{"formula": "CuCo4", "sg": "R-3m, rhombohedral", "xc": "LDA", "mean density of states in a window of roughly ±0.2 eV centred on E_F [states/eV per atom]": 0.985, "spin polarization around the Fermi energy [%]": -62.89, "largest atomic spin magnetic moment [μ_B]": 1.558}